First-principles data

Compound  Symmetry  Case  Method  Remark  Isotropic part of the ¹³⁹La hyperfine tensor [MHz]  ¹³⁹La dipolar hyperfine term A_dip (A∥ = A_iso + 2A_dip) [MHz]
A-type La2O3  -  Hf_La–V_O, charge -3, spin 1, on the O site with 4 La at a mean 2.39 Å, about Cs symmetry, nucleus: La with 7 O at 2.36 to 2.79 Å, 3.69 Å from the atom with the most spin  r2SCAN on HSE06 geometries  hardly checked against measurements for such a metal; the ground state is unsure; the orbital term is left out, and may be large; the isotropic part lacks core polarization  83.0  9.11
HfZrO4  Pc, #7  La_Zr–V_O, polar orthorhombic phase, Hf and Zr in alternate (001) planes, charge 0, spin 1/2, on the O site with 1 Hf and 2 Zr at a mean 2.11 Å, about C1 symmetry, nucleus: La with 7 O at 2.30 to 2.81 Å, part of the defect, 3.71 Å from the atom with the most spin  r2SCAN on HSE06 geometries  the isotropic part lacks core polarization  389  42.6